Crystal & Space group & Case & Theory & Result \\
\hline
CdHgSSe & P3m1 & -1% biaxial strain in the (0001) plane & PBEsol & cell parameter a 4.195 Å; lattice parameter c 6.974 Å; density 6.624 g/cm³; mean NN distance 2.555 Å; minimum distance from Cd to its nearest neighbors 2.526 Å; maximum distance from Cd to its first-shell neighbors 2.609 Å \\
ordered Mg$_{0.2}$Zn$_{0.8}$O & I-4 & - & PBEsol & cell parameter a 7.208 Å; lattice parameter c 4.559 Å; density 5.129 g/cm³; mean NN distance 1.970 Å \\
Sr$_3$PdMnO$_6$ (strontium palladium manganese oxide) & R-3c & - & PBE+U & cell parameter a 9.740 Å; lattice parameter c 11.35 Å \\
NbRuB (niobium ruthenium boride) & P-62m & uniaxial strain ∥ [11-20]: -1.5% & PBE & cell parameter a 6.284 Å; lattice parameter c 3.260 Å; density 9.226 g/cm³; mean NN distance 2.356 Å; minimum distance from Ru to its nearest neighbors 2.230 Å; maximum distance from Ru to its first-shell neighbors 2.793 Å \\